- Y6FeSb2 (Pmm2): r2SCAN+rVV10 ρ 5.65 g/cm³, E<sub>hull</sub> (compound itself excluded from the hull) 21 meV atom⁻¹, cohesive energy 4.71 eV per atom
- Ca<sub>3</sub>PBr<sub>3</sub> (#221): DFT (r2SCAN) ρ 3.22 g/cm³
- LaAlSi<sub>3</sub> (#107), spin-unpolarized: DFT (r2SCAN) ρ 4.18 g/cm³, cohesive energy 4.56 eV per atom, D(E<sub>F</sub>) 0.35 per eV per atom
- LiAcTe<sub>2</sub> (#156): r2SCAN+rVV10 ρ 5.49 g/cm³, E<sub>hull</sub> (compound itself excluded from the hull) 76 meV atom⁻¹, cohesive energy 4.17 eV per atom
- HoCuP<sub>2</sub> (#129): DFT (r2SCAN) ρ 7.27 g/cm³, E<sub>hull</sub> (compound itself excluded from the hull) 26 meV atom⁻¹, D(E<sub>F</sub>) 0.21 per eV per atom
- h-BN (P63/mmc): r2SCAN+rVV10 ρ 2.33 g/cm³, E<sub>hull</sub> (compound itself excluded from the hull) -1249 meV atom⁻¹, cohesive energy 6.96 eV per atom [experimental value: density = 2.3 g/cm³ (hexagonal), cohesive energy = 6.6 eV per atom (hexagonal)]
- LaAuSn (P63mc): r2SCAN+rVV10 ρ 9.71 g/cm³, E<sub>hull</sub> (compound itself excluded from the hull) -97 meV atom⁻¹, cohesive energy 4.80 eV per atom, D(E<sub>F</sub>) 0.09 per eV per atom
- cubic perovskite SrTaO<sub>3</sub>: DFT (r2SCAN) ρ 8.02 g/cm³, E<sub>hull</sub> (compound itself excluded from the hull) 74 meV atom⁻¹, cohesive energy 6.78 eV per atom, D(E<sub>F</sub>) 0.22 per eV per atom